Calculated properties

Formula; Symmetry; Case; Method; Remark; Result
hcp cadmium; No. 194; at 1.5 gigapascals; DFT (PBEsol); "doubtful: two programs disagree under PBEsol; without LO-TO splitting"; ω_max(Γ) 103 cm⁻¹
AuNbF6; No. 225; -; SCAN+rVV10; -; E_form -2.52 eV atom⁻¹